DFT results

1. CaZnFe2O6 [R3]: r²SCAN magnetic moment per atom 0.00 μB per atom
2. Ba3Mn2As2Te2 [I4/mmm]: r²SCAN magnetic moment per atom 0.00 μB per atom
3. rock-salt ScSb [Fm-3m]: r²SCAN magnetic moment per atom 0.00 μB per atom
4. TlOBr [P4/nmm]: r²SCAN+rVV10 magnetic moment per atom 0.00 μB per atom